Simulation summary

Crystal  Space group  Functional  Density of states N(E) averaged over approximately EF ± 0.2 eV [states/eV per atom]  Fermi velocity averaged over the Fermi surface [10⁵ m/s]
fluorite-type CoSi2  Fm-3m, no. 225  PW91  0.340  7.490